Computed values

compound; space group; case; method; remark; magnetic moment [μB/atom]; expt.
Mn2Na3AsO6; C2/m; -; r²SCAN; -; 0.00; -
CoAg4Cu3 intermetallic; P3m1; -; mTASK; -; 0.25; -
DyAuPb intermetallic; F-43m; -; GGA-PBEsol; -; 1.60; -
Ta5Mn4Co; P4/mmm; at 16 GPa; GGA-PBEsol; -; 0.13; -
magnesium nickel oxide (Mg4NiO5); C2/m; 120° spiral magnetic order; HSE; -; 0.00; -
TiFe4Ir intermetallic; F-43m; spin arrangement: tetrahedral; LDA; -; 0.00; -
Rh2MnSeO8; P2/m; at the lattice parameters of MnRh2TeO8; OFR2; -; 0.16; -
Fe2CoPt; P-6m2; -; LDA; -; 1.75; -
infinite-layer nickelate NiGdO2; -; -; mBEEF; -; 1.99; -
TaCrFe4 intermetallic; P-3m1; at the lattice parameters of TaMoFe4; GAM; -; 1.87; -
CoNiCu intermetallic; P3m1; under 12 GPa; LDA; -; 0.63; -
neptunium silicide (NpSi3); P4/mmm; -; WC; -; 0.00; -
GdO2; P42/mnm; -; PBEsol+SOC; -; 1.99; -
V2Mn3Al intermetallic; Cmmm; -; MS-B86bl; doubtful; 0.66; -
MgMnSi; P4/nmm; -; rVV10; -; 0.56; -
MnIrZn4; Immm; -; GGA-PBEsol; not the ground state; 0.63; -
SrOsF6; R-3; on the lattice of BaOsF6; GGA-PBEsol; -; 0.25; -
CrRh2Pb intermetallic; I4/mmm; -; LDA (VWN); -; 0.00; -
V2KS2O; P4/mmm; (001)-plane biaxial strain: -0.8%; GGA-PBEsol; -; 0.00; -
Ti6Co5Ir intermetallic; Immm; -; HSE; -; 0.45; -
rubidium rhodium oxide (Rb3RhO4); I4/mmm; -3% [100] uniaxial strain; HSE; -; 0.25; -
CoPd intermetallic; Pmma; +3% equibiaxial strain in (001), other strain components zero; rMS-RPBEl; -; 1.16; unstrained CoPd (Fm-3m): saturation moment per atom = 1.16 μB (extrapolated to 0 K and infinite field, magnetic induction)
Co2NiCu3Sn2 intermetallic; Pm; -0.5% [001] uniaxial strain; r²SCAN; -; 0.36; -
Rh5Co7; P3m1; -; HSE; -; 1.48; -
hafnium vanadium sulfide (HfVS4); C2/m; -; LDA; -; 0.16; -
Ba2NbMoO6; Fm-3m; at 10 GPa; OFR2; not the ground state; 0.04; -
VBr2I; Ama2; ++−− spin pattern; rev-vdW-DF2; -; 0.00; -
perovskite iron(II) titanate; Pnma; -; PBEsol+U; not the ground state; 0.80; -
Ta2RhAuCo2Cd2; P-4m2; +2% biaxial strain in the (110) plane; BEEF-vdW; -; 0.13; -
cobalt gallium germanide (Co6Ga5Ge); Cmmm; AFM, alternating (001) planes; r²SCAN; -; 0.00; -
CrPt2Cu intermetallic; P4/mmm; -; GGA-PBEsol; -; 0.00; -
sodium barium iron nitride (NaBa2Fe2N3); C2/c; -; GGA-PBEsol; -; 0.00; -